Simulation summary

(101) face of α-cristobalite (SiO2) bearing 4.9 single silanols (≡Si–OH) per square nanometre, reaction O-H* + Pd(acac)2 → O-Pd(acac)* + Hacac (first ligand exchange), 1.63 nm² cell
functional: r2SCAN+rVV10
q_Hirshfeld(reacting Pd) at the TS: 0.55 e
position of the slab's highest filled level on the vacuum scale following the reaction and release of any volatile product: -5.65 eV
lowest unoccupied eigenvalue of the final-state slab (E_vac = 0, any gas-phase product removed): -4.05 eV
net change over the step in the simulation cell's out-of-plane dipole (positive outwards, initial surface to final surface, any gas-phase product removed): 0.76 e Å

chlorine substituting for oxygen in amorphous gallium zinc oxide with Ga:Zn = 1:1, at an O site originally bonded to Ga at 1.86 Å, Ga at 1.87 Å, Zn at 1.93 Å
functional: hybrid DFT (HSE06)
remark: a learned potential made the glass; not checked against measurements; one site in one model; the ion has left its site, so it's more like an interstitial near a neutral vacancy
Ec − ε(+/-): -0.29 eV

α-AlF3(01-12) at its sixfold-coordinated site, reaction Al* + F* + HCl(g) → AlCl* + HF(g) at a top Al atom (originally bonded to 6 F), 1.92 nm² cell
functional: HSE06-D3(BJ)//r2SCAN+rVV10
remark: not checked against measurements
ΔE_uptake of the ligand: 0.25 eV

SiHI2(ads) → SiI2(ads) + H(ads) over Si-precovered (10.3 per nm²) Ru/Si-terminated RuSi(110) of the CsCl type, 0.97 nm² cell
functional: RPBE//rev-vdW-DF2
remark: not checked against measurements
reaction energy relative to isolated adsorbed species, without coadsorbate interactions: -0.69 eV

(111) surface of TiN with a full NH overlayer where the next nitrogen layer would lie, S atom (in F4S, which has no bond to the surface; bonded to 4 F) of reacted SF6 (split into F4S (with no bond to the surface) and 2 × F (on Ti)), coverage 1.08 per nm²
functional: r2SCAN+rVV10
remark: an idealized termination; other products may be lower
minimum S–F bond length: 1.57 angstrom
length of the longest sulfur–fluorine bond: 1.78 angstrom
z coordinate relative to the highest non-hydrogen atom of the slab without adsorbate: 3.8 angstrom

interstitial H in amorphous In-Sn-Zn oxide (In:Sn:Zn = 4:1:1), 150-atom sample no. 6
functional: DD-PBE0 + transition-state theory with r2SCAN prefactors
remark: a learned potential made the glass; the activation energy is too high, to judge by measurements on In-Ga-Zn oxides
Arrhenius Ea of defect diffusivity D, charge +1, 100–400 °C: 1.40 eV
log₁₀(D₀ / cm² s⁻¹) for charge state +1, 100–400 °C: -1.2

cleavage of AlH3I* into AlH2I* + H* on a D0₂₃ ZrAl3(110) slab terminated by Al
functional: rev-vdW-DF2
remark: this method missed its lab check
intrinsic activation energy of the surface step, from the adsorbed reactant: 0.09 eV

P-4m2 phase of Si3Ge with magnesium substituted for 2.08% of its silicon atoms (7.5×10²⁰ dopants per cm³), ordered alloy, periodic array of neutral dopants, site beside 2 Si and 2 Ge, at the undoped r2SCAN lattice, site symmetry mm2, no spin-orbit coupling
functional: LAK on r2SCAN geometries
remark: not checked against measurements; its carriers are neither clearly free nor bound
dopant-induced CB edge shift (host-core reference): 0.059 eV
spectral weight retained by the conduction band edge: 92 %
percentage contribution of magnesium to the conduction band minimum (CBM): 0.4 %
Ec(minority spin) − Ec(majority spin): 0.021 eV

reaction Al(C2H5)2(EtCp)* → Al(C2H5)(EtCp)* + C2H5* on Al-terminated NiAl(100)
functional: rev-vdW-DF2
remark: this method puts whole depositions too far uphill; an adsorbate's ring lies on the surface, and has nearly left its metal
reaction energy relative to isolated adsorbed species, without coadsorbate interactions: -0.35 eV

amorphous InGaZnO4 surface with OH at an areal density of 6.9 nm⁻², N atom (in C6H17HfN2O; bonded to 2 C and Hf) of the adsorbed product of the step O-Hf(NEtMe)3* + H2O → O-Hf(NEtMe)2(OH)* + HNEtMe (earlier: Hf(NEtMe)4 binds at O-H and loses NEtMe as HNEtMe), coverage 0.86 per nm²
functional: r2SCAN ΔSCF on r2SCAN+rVV10 geometries
remark: its lab check passed, but had no case like this; one small patch, and a learned potential made the glass; the surface is metastable, as it has a lower form; the product may have lower forms
N 1s binding energy (referenced to the vacuum level of the adsorbate-free surface, calibrated to one measured line): 401.75 eV

HCl-dosed β-Si3N4(0001) (2.7 nm⁻² HCl on 6.0 nm⁻² NH2 and 6.0 nm⁻² NH), one impact of a neutral 25 eV Ar atom, incident along the normal, on a line that passes 1.67 Å from Cl 1.9 Å above the top and 1.51 Å from H 0.5 Å above the top, slab at 0 K, depths below the host's highest atom, negative above it
functional: r2SCAN molecular dynamics
remark: one trajectory, not a mean
projectile depth in the 1.2 fs snapshot: -5.16 angstrom
projectile depth in the 7.1 fs snapshot: -4.51 angstrom
projectile depth in the 13 fs snapshot: -3.86 angstrom
projectile depth in the 19 fs snapshot: -3.22 angstrom
projectile depth in the 25.2 fs snapshot: -2.61 angstrom
projectile depth in the 31.8 fs snapshot: -2.00 angstrom

amorphous oxide with a metal composition of In:Ga:Zn = 1:4:1, Ga atom (neighbours O at 1.85, 1.95, 1.97 and 2.22 Å; H at 1.57 Å; nearest metal Ga at 3.10 Å; 1.57 Å from the defect) at interstitial H (charge -1; as H on metal; nearest metals Ga at 1.6 Å, Zn at 2.4 Å, Ga at 2.8 Å, Zn at 2.9 Å and Ga at 3.0 Å)
functional: DFT (r2SCAN)
remark: not checked against measurements; a learned potential made the glass; usually not the lowest form at this charge; without the cell's charged background, about 0.2 eV higher per unit of positive charge; with the core hole its sign may differ
Ga 1s binding energy shift without final-state effects, relative to the Ga average in the defect-free film: -0.13 eV
initial-state Ga 1s core-level binding energy shift relative to the same atom in the defect-free structure: -0.60 eV

ordered Hf0.5Zr0.5O2 (Pc, No. 7), Mg–Ti complex (Mg_Hf–Ti_Hf), polar orthorhombic phase, Hf and Zr in alternate (001) planes, charge -1, spin 1/2, about C1 symmetry, nucleus: Zr with 7 O at 2.03 to 2.29 Å, 2.29 Å from the atom with the most spin
functional: PBEsol on HSE06 geometries
remark: this charge is never the stable one; the isotropic part lacks core polarization
⁹¹Zr dipolar hyperfine term T (A∥ = a_iso + 2T): 0.01 MHz

4H-silicon carbide, pair made of vanadium at the Si position and a vacancy on the C sublattice, on the hexagonal site of C and the hexagonal site of Si, net spin 1 μB at charge +2 and 2 μB at charge +1, in a metastable form at charge +2
functional: hybrid DFT (HSE06)
remark: such energies were too low in their lab check
vertical emission energy for radiative electron capture at charge state +2: 2.63 eV
vertical excitation energy from the VBM to the defect level, initial charge state +2: 0.51 eV

zirconium (Zr) (P63/mmc, No. 194), F interstitial at a prismatic ⟨a⟩ edge dislocation, Burgers vector 1/3⟨11-20⟩, line along [0001], glide plane (1-100), one defect per 10.2 Å of line
functional: r2SCAN on PBEsol geometries
remark: this method missed its lab check in other metals
defect–dislocation binding energy, positive for attraction: 0.15 eV

reaction Hf(CH3O)(MeCp)2(CH3)(g) + SiH4(g) → HfSi(s) + 2 cyclo[C(CH2)CHCHCHCH](g) + HCHO(g) + 3 H2(g) + CH4(g)
functional: optB88-vdW//rev-vdW-DF2
remark: this method missed its lab check, putting depositions too far uphill
ΔE_elec of reaction: 5.13 eV
ΔG_rxn (200 °C, each gas at 1 bar): 1.44 eV
ΔG_rxn (300 °C, each gas at 1 bar): 0.78 eV
ΔG_rxn (400 °C, each gas at 1 bar): 0.11 eV